First-principles data

Within r²SCAN, HgGa2S2Se2 (space group C2) (under an applied pressure of 1 GPa) (remark: without LO-TO splitting) is found to have a highest Γ-point phonon frequency of 353 cm-1. SrPt2ZnIn (space group I-4m2) was studied in r²SCAN, where its density of states within about 0.2 eV of the Fermi energy equals 0.402 states/eV per atom, its unscreened plasma energy averaged over polarisation directions equals 5.656 eV, its ab-plane unscreened plasma frequency equals 5.586 eV, its Drude plasma frequency for light polarized along c equals 5.793 eV, its product of resistivity and electron mean free path, averaged over directions equals 13.23 10⁻¹⁶ Ω m² and its resistivity–mean free path product in the basal plane equals 13.19 10⁻¹⁶ Ω m². Within PET-OMAD-S (machine-learned potential), LiZnAs (space group P63/mmc) is found to have a V/N of 17.7 Å^3/atom. Pb3Ge3Si2 (space group Pmm2) was studied in optPBE-vdW, where its V/N equals 30.1 Å^3/atom. Within HSE, Cd3Hg2S4Te (space group Imm2) (under an applied pressure of 1 GPa) is found to have a V/N of 26.9 Å^3/atom. fluorite-type SrCl2 (space group Fm-3m) was studied in DFT-LDA, where its minimum optical phonon frequency ω_min at the Γ point (imaginary modes negative) equals 155.6 cm-1. BeZnS2 (space group Cm) was studied in GLLB-SC, where its electron band mass equals 0.43 m₀. Fr2LuAgBr6 (space group Fm-3m) was studied in HSE, where its calculated electronic band gap equals 4.28 eV. SrVF6 (space group R-3m) (-1% equibiaxial strain in (11-20)) was studied in HSE (remark: doubtful: the cells may differ in a second way, such as a distortion that only some of them made, so their differences needn't come from the stated change; without LO-TO splitting), where its highest Γ-point phonon frequency equals 645 cm-1. RbNaZn2P2 (space group P4mm) was studied in r²SCAN (remark: doubtful), where its total (electronic + ionic) dielectric constant equals 14.6. Within r²SCAN-L, LaRu2Zn2C (space group P4/mmm) (remark: doubtful: it includes the strain energy of another functional's geometry) is found to have a ΔHf of -0.34 eV per atom. Within PET-MAD-S 1.6 (machine-learned potential), LaLuO3 (space group R-3) is found to have a V/N of 15.4 Å^3/atom. Within r²SCAN+D3(BJ)+SOC, W4Se5STe2 (space group P1) (remark: doubtful: it includes the strain energy of another functional's geometry) is found to have a ΔHf of -0.48 eV per atom. Sn5Ge4Si (space group Imm2) ([001]–[100] shear strain: +1.5%) was studied in r²SCAN, where its average nearest-neighbor distance ⟨dNN⟩ equals 2.611 Å, its shortest Sn nearest-neighbour distance equals 2.639 Å and its longest Sn bond length in the first coordination shell equals 2.786 Å. Within GGA-PBEsol, Cs2CaTe2 (space group Ibam) is found to have a total (electronic + ionic) dielectric constant of 8.4. AgCuMgSnTe4 (space group I-4) (-2% uniaxial strain along [001]) was studied in B3PW91, where its calculated electronic band gap equals 1.11 eV. Within r²SCAN, Ti3Co2Ga (space group P4/mmm) is found to have a crystal density of 6.651 g/cm³, an average nearest-neighbor distance ⟨dNN⟩ of 2.587 Å, a unit cell dimension a of 2.818 Å, a unit cell dimension c of 10.42 Å and an average Co-site bond length (8 nearest neighbors) of 2.554 Å. Within GGA-PBEsol, Ba5SrS2Se4 (space group C2/m) is found to have a total (electronic + ionic) dielectric constant of 14.5. Within PET-OMat-S (machine-learned potential), Zr3RhAl3Sn2 (space group P-62m) is found to have a minimum optical phonon frequency ω_min at the Γ point (imaginary modes negative) of 98.32 cm-1. InTaF6 (space group Fm-3m) was studied in SevenNet-l3i5 (machine-learned potential), where its V/N equals 24.9 Å^3/atom. Within DFT-LDA, In2GaAlN4 (space group P-42m) (-3% equibiaxial strain in (001)) is found to have a calculated electronic band gap of 0.83 eV. Within r²SCAN, Li2InBS4 (space group I-4) is found to have a ΔHf of -1.02 eV per atom. CuScS2 (space group I-42d) (at the lattice parameters of CuInS2) was studied in HSE (remark: without LO-TO splitting), where its highest Γ-point phonon frequency equals 351 cm-1. BiP3 (space group R3) was studied in QSGW, where its calculated electronic band gap equals 1.18 eV. CdZn2SeTe2 (space group Imm2) was studied in HSE, where its calculated electronic band gap equals 1.89 eV. LiSrAs (space group P4/nmm) was studied in DFT-LDA, where its calculated electronic band gap equals 0.59 eV. Within GGA-PBEsol, periclase (MgO) (+1% uniaxial strain parallel to [001]) is found to have an E_strain of 0.681 meV atom⁻¹ and a uniaxial stress σ (positive in tension) of 2.343 GPa. CaNiC (space group P42/mmc) was studied in SOGGA (remark: without LO-TO splitting), where its highest Γ-point phonon frequency equals 864 cm-1. Within GGA-PBEsol, Sc2InYN4 (space group P4mm) is found to have a mh* (harmonic average over directions) of 0.380 m₀. Within GGA-PBEsol, La4Hf3ZrGe4 (space group C2/m) is found to have a density of states within about 0.4 eV of the Fermi energy of 1.188 states/eV per atom, a maximum phonon frequency at Γ (simulation cell) of 204.9 cm-1 and an energy of mixing ΔE_mix (reference states: LaZrGe and LaHfGe, both in space group I4/mmm) of 0.060 meV atom⁻¹. Within optPBE-vdW, BaNiPF (space group P4/nmm) is found to have a ΔHf of -2.03 eV per atom. Within r²SCAN, Zn3CdO2SeS (space group P1) is found to have an electron band mass of 0.14 m₀.